{"formula": "In-Ga-Zn oxide (amorphous, 2:1:1 metal atomic ratio)", "case": "In atom (bonded to 5 O at 2.06 to 2.36 Å), non-defective cell, melt-quench realization 2", "xc": "r2SCAN meta-GGA", "remark": "such values missed their lab check, which had only other elements; a learned potential made the glass", "¹¹⁵In NQCC (C_Q) [MHz]": 245, "EFG asymmetry parameter η": 0.52}
{"formula": "amorphous InGaZnO4", "case": "In atom (bonded to 6 O; 3.62 Å from the defect) at an O vacancy (charge +2; the missing O was bonded to 2 Ga and 1 Zn; nearest metals Ga at 2.3 Å, Zn at 2.4 Å, Ga at 2.4 Å, Ga at 3.1 Å and In at 3.5 Å)", "xc": "LAK on r2SCAN geometries", "remark": "such values missed their lab check, which had only other elements; a learned potential made the glass", "¹¹⁵In NQCC (C_Q) [MHz]": 180}
{"formula": "In-Zn-O in the amorphous phase (In:Zn at. ratio 1:1)", "case": "In atom (bonded to 6 O; 3.48 Å from the defect) at interstitial H (charge -1; as a hydroxyl; nearest metals In at 2.6 Å, In at 2.6 Å, Zn at 2.7 Å, In at 2.7 Å and In at 2.9 Å)", "xc": "HSE06 on r2SCAN geometries", "remark": "such values missed their lab check, which had only other elements; a learned potential made the glass; it may ionize in a larger cell; metals trap two of the electrons, and in HSE06 such forms are almost never as stable as charge +1", "¹¹⁵In NQCC (C_Q) [MHz]": 184}